Calculated properties

According to r2SCANh, dolerophanite (Cu2O5S) has a calculated band gap of 2.65 eV.